Computed values

* monoclinic Co3C2Se2O10 (space group #12), neutral Co on the Se site, 34-atom cell: r²SCAN (remark: doubtful: the moment doesn't fit the electron count, so bands are partly filled on this k-mesh) total magnetization of the cell 21.5 μB, maximum local spin moment 2.717 μB
* Al2B4N5As (space group R3), Ge substituting for Al (site 2 of 2), 1 in 8: r²SCAN+D3(BJ) total magnetization of the cell 1 μB, maximum local spin moment 0.044 μB
* triclinic SiO2 (space group #1), Nb-for-Si substitution (site 2 of 4), 5% Nb: PBEsol total magnetization of the cell 1 μB
* rhombohedral Ba2LaNbO6 (space group #148), neutral Nb on the Ba site, 30-atom cell: TASK total magnetization of the cell 1.008 μB, maximum local spin moment 0.750 μB
* α-MoO3 (space group Pnma), As substituting for Mo, 12.5% As: rVV10 total magnetization of the cell 1 μB, maximum local spin moment 0.609 μB
* orthorhombic GdAlO3 (space group #74), N-for-O substitution (5-fold site), 1 in 24: PBEsol total magnetization of the cell 57 μB, maximum local spin moment 6.912 μB
* rhombohedral Al7P5As2 (space group #160), neutral Al vacancy (site 5 of 7), 56-atom cell: r²SCAN (remark: doubtful: the moment doesn't fit the electron count, so bands are partly filled on this k-mesh) total magnetization of the cell 1.222 μB, maximum local spin moment 0.386 μB
* epsilon-FeSi (space group #198), Zn-for-Si substitution, 1 in 16: optPBE-vdW (remark: doubtful: the moment doesn't fit the electron count, so bands are partly filled on this k-mesh) total magnetization of the cell 2.116 μB, maximum local spin moment 0.721 μB